Calculated properties

With LDA, we obtain for (Sb + N)-doped rutile TiO2 (8-f.u. cell, 1 Ti replaced with Sb, 1 O replaced with N) (lowest-energy ordering found, stress-free Imm2 structure, ideal rutile setting with a ≤ b) (remark: the same calculation in PBEsol on the r2SCAN+rVV10 structure missed its lab check) an a-axis high-frequency permittivity ε∞ of 6.97, a b-axis optical permittivity of 6.97 and a clamped-ion dielectric constant in the c direction of 8.60. Calculations on TiO2 in the rutile structure with Al on 2 of the Ti sites and 1 O site left vacant in 8 formula units (lowest-energy configuration found, (101) film coherently strained to MoO2, space group P1, ideal rutile axes) with PBEsol (remark: the same calculation in PBEsol on the r2SCAN+rVV10 structure missed its lab check) yield an a-axis high-frequency permittivity ε∞ of 4.97, a b-axis optical permittivity of 5.17 and a clamped-ion dielectric constant in the c direction of 6.27. With LDA, we obtain for TiO2 in the rutile structure with Al on 2 of the Ti sites and 1 O site left vacant in 8 formula units (min-energy config. found, (101) film, 50% of full strain to SnO2 lattice, SG P1, ideal rutile axes) (remark: the same calculation in PBEsol on the r2SCAN+rVV10 structure missed its lab check) an a-axis high-frequency permittivity ε∞ of 5.41, a b-axis optical permittivity of 5.44 and a clamped-ion dielectric constant in the c direction of 6.49. Calculations on the anatase phase of TiO2 ((112)-oriented film under 0% biaxial strain, space group I41/amd, axes of the ideal anatase cell with a ≤ b) with PBEsol (remark: the same calculation in PBEsol on the r2SCAN+rVV10 structure missed its lab check) yield an a-axis high-frequency permittivity ε∞ of 6.86, a b-axis optical permittivity of 6.86 and a clamped-ion dielectric constant in the c direction of 6.28. With LDA, we obtain for perovskite SrTiO3 ((111) film at +1% biaxial strain, space group Cc, pseudocubic axes a ≤ b ≤ c) (remark: the same calculation in PBEsol on the r2SCAN+rVV10 structure missed its lab check) an a-axis high-frequency permittivity ε∞ of 6.32, a b-axis optical permittivity of 6.29 and a clamped-ion dielectric constant in the c direction of 6.29. With PBEsol on r2SCAN+rVV10 geometries, we obtain for perovskite CaTiO3 with 1 Y substituting for Ti and 1 H interstitial per 8 formula units (lowest-energy configuration found, zero stress, space group P1, pseudocubic axes with a ≤ b ≤ c) (remark: this method missed its lab check) an a-axis high-frequency permittivity ε∞ of 5.49, a b-axis optical permittivity of 5.39 and a clamped-ion dielectric constant in the c direction of 5.32. With PBEsol on r2SCAN+rVV10 geometries, we obtain for perovskite-type PbTiO3 ((001) epilayer with -2% biaxial strain, sp. gr. P4mm, pseudocubic a ≤ b) (remark: this method missed its lab check) an a-axis high-frequency permittivity ε∞ of 7.41, a b-axis optical permittivity of 7.41 and a clamped-ion dielectric constant in the c direction of 6.86. Calculations on Ca-alloyed rock-salt MgO containing 4 Ca in place of Mg per 16 formula units (single SQS, zero stress, space group P1, pseudocubic axes with a ≤ b ≤ c) with PBEsol (remark: the same calculation in PBEsol on the r2SCAN+rVV10 structure missed its lab check) yield an a-axis high-frequency permittivity ε∞ of 3.45, a b-axis optical permittivity of 3.45 and a clamped-ion dielectric constant in the c direction of 3.48. With LDA, we obtain for a rutile (100) TiO2/GeO2 SL (5/1 cation-layer period, stress-free, P2/m symmetry, axes of the parent rutile cell) (remark: the same calculation in PBEsol on the r2SCAN+rVV10 structure missed its lab check) an a-axis high-frequency permittivity ε∞ of 6.66, a b-axis optical permittivity of 6.74 and a clamped-ion dielectric constant in the c direction of 8.18. With PBEsol, we obtain for perovskite CaTiO3 ((111) film at -2% biaxial strain, space group P21/c, pseudocubic axes a ≤ b ≤ c) (remark: the same calculation in PBEsol on the r2SCAN+rVV10 structure missed its lab check) an a-axis high-frequency permittivity ε∞ of 6.26, a b-axis optical permittivity of 6.25 and a clamped-ion dielectric constant in the c direction of 6.25. Calculations on TiO2 (anatase, 12 f.u.) with 2 of the Ti sites occupied by Dy and 1 of the O sites vacant (most stable configuration found, fully relaxed cell, P1 symmetry, ideal anatase axes with a ≤ b) with LDA (remark: the same calculation in PBEsol on the r2SCAN+rVV10 structure missed its lab check; the anatase cell is partly reconstructed) yield an a-axis high-frequency permittivity ε∞ of 6.02, a b-axis optical permittivity of 5.80 and a clamped-ion dielectric constant in the c direction of 6.06. With LDA, we obtain for (Ba + F)-doped rutile TiO2 (8-f.u. cell, 1 Ti replaced with Ba, 2 O replaced with F) (lowest-energy ordering found, stress-free Imm2 structure, ideal rutile setting with a ≤ b) (remark: the same calculation in PBEsol on the r2SCAN+rVV10 structure missed its lab check; the rutile cell is partly reconstructed) an a-axis high-frequency permittivity ε∞ of 5.39, a b-axis optical permittivity of 5.39 and a clamped-ion dielectric constant in the c direction of 5.64. With PBEsol, we obtain for a rutile TiO2 supercell (8 formula units) with 1 In and 1 Sb substituting for Ti atoms (lowest-energy configuration found, relaxed to zero stress, space group Cm, parent rutile axes with a ≤ b) (remark: the same calculation in PBEsol on the r2SCAN+rVV10 structure missed its lab check) an a-axis high-frequency permittivity ε∞ of 6.17, a b-axis optical permittivity of 6.17 and a clamped-ion dielectric constant in the c direction of 7.22. With PBEsol, we obtain for a SrTiO3–CaZrO3 perovskite superlattice with (111) orientation (3 and 1 cation planes in turn, stress-free, space group R3, pseudocubic axes a ≤ b ≤ c) (remark: the same calculation in PBEsol on the r2SCAN+rVV10 structure missed its lab check) an a-axis high-frequency permittivity ε∞ of 5.58, a b-axis optical permittivity of 5.58 and a clamped-ion dielectric constant in the c direction of 5.60. Calculations on Sn-alloyed BaTiO3 perovskite with 3 Sn on the Ti sublattice per 8 formula units (unstressed Cm phase, single quasi-random configuration, pseudocubic frame with a ≤ b ≤ c) with PBEsol on r2SCAN+rVV10 geometries (remark: this method missed its lab check) yield an a-axis high-frequency permittivity ε∞ of 5.35, a b-axis optical permittivity of 5.30 and a clamped-ion dielectric constant in the c direction of 5.30. With PBEsol on r2SCAN+rVV10 geometries, we obtain for perovskite-type CaTiO3 ((110) film clamped to the lattice of SrRuO3, space group Pna21, pseudocubic axes a ≤ b) (remark: this method missed its lab check) an a-axis high-frequency permittivity ε∞ of 6.16, a b-axis optical permittivity of 6.16 and a clamped-ion dielectric constant in the c direction of 5.71. With LDA, we obtain for Ba-alloyed SrTiO3 perovskite with 3 Ba on the Sr sublattice per 4 formula units (lowest arrangement found, (001) film at +3% biaxial strain, space group Pmm2, pseudocubic axes a ≤ b) (remark: the same calculation in PBEsol on the r2SCAN+rVV10 structure missed its lab check; for one orientation of the dopants) an a-axis high-frequency permittivity ε∞ of 5.56, a b-axis optical permittivity of 5.56 and a clamped-ion dielectric constant in the c direction of 6.15. Calculations on a B1-MgO/B1-BeO (001) superlattice (5 and 1 cation planes in turn, stress-free, space group Pmc21, pseudocubic axes a ≤ b) with LDA (remark: the same calculation in PBEsol on the r2SCAN+rVV10 structure missed its lab check; functionals give different space groups) yield an a-axis high-frequency permittivity ε∞ of 3.13, a b-axis optical permittivity of 3.13 and a clamped-ion dielectric constant in the c direction of 3.17. Calculations on anatase TiO2 with 1 Y for Ti and 1 Sb for Ti in 8 formula units (lowest arrangement found, stress-free, space group P1, the ideal anatase cell's axes a ≤ b) with PBEsol on r2SCAN+rVV10 geometries (remark: this method missed its lab check) yield an a-axis high-frequency permittivity ε∞ of 5.71, a b-axis optical permittivity of 5.80 and a clamped-ion dielectric constant in the c direction of 5.29. With PBEsol, we obtain for a (001) superlattice of perovskite SrTiO3 and LaAlO3 (3 and 1 cation planes in turn, stress-free, space group P4bm, pseudocubic axes a ≤ b) (remark: the same calculation in PBEsol on the r2SCAN+rVV10 structure missed its lab check) an a-axis high-frequency permittivity ε∞ of 5.82, a b-axis optical permittivity of 5.82 and a clamped-ion dielectric constant in the c direction of 5.56. Calculations on perovskite KNbO3 ((001) film at -2% biaxial strain, space group P4mm, pseudocubic axes a ≤ b) with LDA (remark: the same calculation in PBEsol on the r2SCAN+rVV10 structure missed its lab check) yield an a-axis high-frequency permittivity ε∞ of 5.96, a b-axis optical permittivity of 5.96 and a clamped-ion dielectric constant in the c direction of 4.98. Calculations on Sn-doped rutile TiO2 (5 Sn replacing Ti in 8 formula units) (single SQS, zero stress, space group Imm2, ideal rutile axes with a ≤ b) with LDA (remark: the same calculation in PBEsol on the r2SCAN+rVV10 structure missed its lab check) yield an a-axis high-frequency permittivity ε∞ of 5.16, a b-axis optical permittivity of 5.16 and a clamped-ion dielectric constant in the c direction of 5.96. Calculations on a rutile (110) TiO2/GeO2 SL (3 and 1 cation planes in turn, stress-free, space group Pmmm, the ideal rutile cell's axes a ≤ b) with PBEsol (remark: the same calculation in PBEsol on the r2SCAN+rVV10 structure missed its lab check) yield an a-axis high-frequency permittivity ε∞ of 6.48, a b-axis optical permittivity of 6.48 and a clamped-ion dielectric constant in the c direction of 7.84. Calculations on TiO2 (anatase, 8 f.u.) with 2 of the Ti sites occupied by Al and 1 of the O sites vacant (lowest arrangement found, (001) film at +2% biaxial strain, space group P-1, the ideal anatase cell's axes a ≤ b) with LDA (remark: the same calculation in PBEsol on the r2SCAN+rVV10 structure missed its lab check) yield an a-axis high-frequency permittivity ε∞ of 5.41, a b-axis optical permittivity of 5.44 and a clamped-ion dielectric constant in the c direction of 5.51. Calculations on perovskite CaTiO3:Ga,F (1 Ga_Ti + 1 F_O per 8 f.u.) (lowest-energy configuration found, zero stress, space group P1, pseudocubic axes with a ≤ b ≤ c) with PBEsol (remark: the same calculation in PBEsol on the r2SCAN+rVV10 structure missed its lab check) yield an a-axis high-frequency permittivity ε∞ of 5.80, a b-axis optical permittivity of 5.83 and a clamped-ion dielectric constant in the c direction of 5.61. With LDA, we obtain for anatase TiO2 with 1 Al for Ti and 1 Ta for Ti in 8 formula units (lowest arrangement found, stress-free, space group P-42m, the ideal anatase cell's axes a ≤ b) (remark: the same calculation in PBEsol on the r2SCAN+rVV10 structure missed its lab check) an a-axis high-frequency permittivity ε∞ of 6.19, a b-axis optical permittivity of 6.19 and a clamped-ion dielectric constant in the c direction of 5.69. Calculations on TiO2 in the rutile structure with Ga on 2 of the Ti sites and 1 O site left vacant in 8 formula units (most stable arrangement found, (110)-oriented film, +2% in-plane biaxial strain, P1 symmetry, axes of the ideal rutile cell, a ≤ b) with LDA (remark: the same calculation in PBEsol on the r2SCAN+rVV10 structure missed its lab check; for one orientation of the dopants) yield an a-axis high-frequency permittivity ε∞ of 5.81, a b-axis optical permittivity of 6.02 and a clamped-ion dielectric constant in the c direction of 6.95. With PBEsol, we obtain for a B1-SrO/B1-BaO (001) superlattice (repeat unit of 2 then 1 cation planes, zero applied stress, space group I4/mmm, axes a ≤ b of the pseudocubic cell) (remark: the same calculation in PBEsol on the r2SCAN+rVV10 structure missed its lab check) an a-axis high-frequency permittivity ε∞ of 4.02, a b-axis optical permittivity of 4.02 and a clamped-ion dielectric constant in the c direction of 4.01. Calculations on anatase TiO2 with 1 Be for Ti and 2 Ta for Ti in 8 formula units (lowest arrangement found, stress-free, space group P1, the ideal anatase cell's axes a ≤ b) with PBEsol (remark: the same calculation in PBEsol on the r2SCAN+rVV10 structure missed its lab check) yield an a-axis high-frequency permittivity ε∞ of 5.92, a b-axis optical permittivity of 6.05 and a clamped-ion dielectric constant in the c direction of 5.49. Calculations on Be-alloyed rock-salt MgO containing 3 Be in place of Mg per 16 formula units (lowest-energy config. found, stress = 0, SG Cm, pseudocubic a ≤ b ≤ c) with LDA (remark: the same calculation in PBEsol on the r2SCAN+rVV10 structure missed its lab check) yield an a-axis high-frequency permittivity ε∞ of 3.13, a b-axis optical permittivity of 3.13 and a clamped-ion dielectric constant in the c direction of 3.13. With PBEsol on r2SCAN+rVV10 geometries, we obtain for a B1-MgO/B1-BeO (110) superlattice (repeat unit of 2 then 2 cation layers, unstressed, symmetry P1, pseudocubic cell with b ≥ a) (remark: this method missed its lab check; the rock-salt cell is probably only metastable) an a-axis high-frequency permittivity ε∞ of 3.12, a b-axis optical permittivity of 3.11 and a clamped-ion dielectric constant in the c direction of 3.11. With PBEsol on r2SCAN+rVV10 geometries, we obtain for a rutile (110) TiO2/SiO2 SL (2 and 2 cation planes in turn, stress-free, space group Pmma, the ideal rutile cell's axes a ≤ b) (remark: this method missed its lab check) an a-axis high-frequency permittivity ε∞ of 5.31, a b-axis optical permittivity of 5.31 and a clamped-ion dielectric constant in the c direction of 6.45.